Computed values

compound & space group & system & theory & remark & result \\
\hline
NbW$_{2}$Ge$_{2}$ & P4/mbm, #127 & cell parameters taken from Hf$_{2}$NbGe$_{2}$ & hybrid DFT (HSE06) & - & DOS near E$_{F}$ (about ±0.2 eV) 0.671 states/eV per atom \\
Pt$_{3}$Lu$_{2}$Mg$_{2}$ & R$\bar{3}$m, #166 & cell parameters taken from Mg$_{2}$Sc$_{2}$Pt$_{3}$ & DFT (r2SCAN) & - & DOS near E$_{F}$ (about ±0.2 eV) 0.429 states/eV per atom \\
Pb$_{2}$AuPt & P$\bar{3}$m1, #164 & - & WC & - & DOS near E$_{F}$ (about ±0.2 eV) 0.450 states/eV per atom; average v$_{F}$ 8.380 10⁵ m/s \\
Ti$_{2}$TaSe$_{4}$Te$_{2}$ & P3m1, #156 & +2% isotropic strain within the (0001) plane & rMS-RPBEl & doubtful: the average over energy may be far from the value at the Fermi level itself, and can even change the other way & DOS near E$_{F}$ (about ±0.2 eV) 0.731 states/eV per atom \\
HfNbSi2C4 & P3m1 & - & hybrid DFT (HSE06) & - & DOS near E$_{F}$ (about ±0.2 eV) 0.304 states/eV per atom \\
Co$_{3}$RuMoW & R3m, #160 & - & MGGAC & - & DOS near E$_{F}$ (about ±0.2 eV) 0.807 states/eV per atom; spin polarisation in the vicinity of the Fermi level -19.60 %; maximum atom-resolved spin moment 1.760 μB \\
ZnHgCaSi$_{2}$ & I$\bar{4}$m2, #119 & - & DFT (PBEsol) & - & DOS near E$_{F}$ (about ±0.2 eV) 0.185 states/eV per atom \\
AlMoV$_{2}$ & P4$_{2}$/mmc, #131 & -0.5% [110] uniaxial strain & MS-PBEl & - & DOS near E$_{F}$ (about ±0.2 eV) 1.348 states/eV per atom \\
Co$_{2}$KS$_{2}$ & I4/mmm, #139 & - & PBEsol+SOC & - & DOS near E$_{F}$ (about ±0.2 eV) 0.943 states/eV per atom; maximum on-site orbital magnetic moment (absolute value) 0.054 μB \\
Ti2Cu2Co2ZnAl & P-4m2 & - & MS0 & - & DOS near E$_{F}$ (about ±0.2 eV) 0.852 states/eV per atom \\
AgRh$_{7}$ & Fm$\bar{3}$m, #225 & - & DFT (PBEsol) & - & DOS near E$_{F}$ (about ±0.2 eV) 1.568 states/eV per atom; arithmetic mean of the Voigt and Reuss shear moduli 130.7 GPa; E$_{Hill}$ 336.8 GPa; stiffness matrix element C11 385.1 GPa; stiffness matrix element C12 206.4 GPa; stiffness matrix element C44 168.5 GPa \\
B2Al2NP3 & P3m1 & -0.5% uniaxial strain along [11-20] & r2SCAN-L & - & DOS near E$_{F}$ (about ±0.2 eV) 0.044 states/eV per atom \\